Computed values

With r²SCAN+rVV10, we obtain for Cs2KPaS4 in P2/m, No. 10 a Cs 5p orbital occupancy per atom of 6.0, an occupied Cs 5p band centre relative to the VBM of -8.20 eV, a K 3p orbital occupancy per atom of 6.0, an occupied K 3p band centre relative to the VBM of -12.42 eV, a Pa 6d orbital occupancy per atom of 2.7 and a Pa 5f orbital occupancy per atom of 1.7.
With r²SCAN+SOC, we obtain for Sc4CoRh2 in R-3m, No. 166 a magnetocrystalline anisotropy constant of 0.13 MJ/m³ and a MCA energy of 0.10 meV per magnetic atom.
With r2SCAN, we obtain for Mn6GaSnC2 in P4/mmm, No. 123 a calculated band gap of 0.0 eV.
With r2SCAN, we obtain for Sr3Ga4Ge4 in C2/m, No. 12 a V/N of 24 Å³ per atom.